First-principles data

crystal & system & functional & remark & result \\
\hline
otherwise Br-covered Si(001)-2×1 & reaction SiH3CH3(g) → SiH2CH3* + H* (dissociative adsorption) at the two atoms of one dimer (bare Si and bare Si), 2.36 nm² cell & r2SCAN+rVV10 & this method missed its lab check on barriers & E$_{a}$ (relative to the adsorbed state) 0.28 eV; transition state energy with respect to the isolated reactants -0.49 eV; barrier for the reverse reaction 1.97 eV \\
single Ru atom adsorbed on the Ir(111) surface at a biaxial tensile strain of 1.5% & - & DFT (PBEsol) & the same calculation in r2SCAN+rVV10 missed its lab check on metal adatoms; functionals disagree on its spin & atomic adsorption energy with respect to the isolated atom (negative means binding) -5.931 eV \\
non-crystalline In-Ga oxide of metal composition In:Ga = 1:5 & Ga atom (bonded to 4 O; 3.65 Å from the defect) at interstitial H (charge +1; as a hydroxyl; nearest metals Ga at 2.4 Å, Ga at 2.6 Å, In at 2.7 Å, Ga at 2.9 Å and Ga at 3.6 Å) & DFT (r2SCAN) & not checked against measurements; a learned potential made the glass; without the cell's charged background, about 0.2 eV higher per unit of positive charge; with the core hole its sign may differ & initial-state Ga 1s binding energy relative to the average for gallium in the defect-free film 0.44 eV; initial-state gallium 1s core-electron binding energy minus that of the same atom without the defect 0.09 eV \\
dissociation of adsorbed CH$_{2}$NH into adsorbed CH$_{2}$ and NH on the Al-terminated Al$_{3}$Ti(110) surface & - & r2SCAN+rVV10//rev-vdW-DF2 & the same calculation in rev-vdW-DF2 missed its lab check & activation barrier relative to the adsorbed reactant 0.94 eV; transition-state energy referenced to the vapor-phase reactant -0.73 eV \\
rupture of the Si–N linkage upon OH⁻ attack on Si(OH)$_{3}$–NH$_{2}$ (a molecular model of silicon nitride) in aqueous media & 1 M etchant, 3 more waters treated explicitly, associative channel & ωB97M-V/C-PCM//B3LYP-D4 & this method missed its lab check & G(reactant complex) − G(separated reactants) at 25 °C -6.5 kJ/mol; ΔG$_{TS1}$ relative to the sum of the isolated reactants (Si–O bond making, T = 25 °C) 43.4 kJ/mol; ΔG of the first intermediate (adduct) vs. separated reactants at 25 °C 16.7 kJ/mol; G$_{rel}$ of the 2nd TS (H transfer, 25 °C, reference: reactants at infinite separation) 30.7 kJ/mol; ΔG of the second intermediate vs. separated reactants (adduct, 25 °C) 3.7 kJ/mol; ΔG(TS3, H transfer) vs. separated reactants at 25 °C 15.5 kJ/mol \\
amorphous HfO$_{2}$ with 6.7×10¹⁴ OH/cm² & tetrakis(dimethylamido)hafnium adsorbed on a full inhibitor layer of 1,2,4-triazole (bound by triazole + OH* → C2H2N3* + H2O; 4.2 per nm²), less one molecule per cell,, 10 Pa gas pressure, 1.19 nm² cell & transition-state theory on rev-vdW-DF2//r2SCAN+rVV10 & not checked against measurements; one patch of a glass that a learned potential made; with estimated vibrations & log10(equilibrium coverage) of the molecularly adsorbed species at 250 °C, as a fraction of sites and with reactions neglected -12.7 \\
the reaction CH3CH(CH2)CH3* → CH3C(CH2)CH3* + H* on Al-terminated RuAl(100) & - & optB88-vdW//rev-vdW-DF2 & the same calculation in rev-vdW-DF2 missed its lab check & activation barrier relative to the adsorbed reactant 0.91 eV \\
the gas-phase dissociative ionization e⁻ + PtOBr → PtO⁺ + Br + 2 e⁻ & - & ωB97M-V//ωB97X-D3(BJ) & not checked against measurements; a ground state's spin is unsure; spin-contaminated & thermochemical threshold at 0 K 12.38 eV \\